BEEF-vdW run on Ni3PtPd3Al in C2/c finished: net magnetic moment = 0.21 μB per atom
AM05 run on La₂CoSn in Pnma finished: net magnetic moment = 0.12 μB per atom
rVV10 run on Mn₂FePd₉ in P3̄m1, cell parameters taken from Mn₂FeNi₉ finished: net magnetic moment = 0.99 μB per atom
LDA run on CrFeIr₂ in Pmmm (remark: doubtful) finished: net magnetic moment = 0.45 μB per atom
r2SCAN+D3(BJ)-ATM run on C₄H₁₂F₂CuN₂₀ in P4nc finished: net magnetic moment = 0.03 μB per atom
AM05 run on Nb₆Co₇ mu phase finished: net magnetic moment = 0.18 μB per atom
LDA run on Ti₃Cu₄ in I4/mmm, (001) in-plane biaxial strain of +1.2% finished: net magnetic moment = 0.04 μB per atom
r2SCAN run on PrPd₂In in Fm3̄m (remark: doubtful: the run may have ended in a false, metastable or unconverged electronic or spin state) finished: net magnetic moment = 0.54 μB per atom